| formula | symmetry | functional | energy of formation [eV per atom] |
|---|---|---|---|
| trigonal ReWSe2Te2 | P3m1, no. 156 | rVV10 | -0.02 |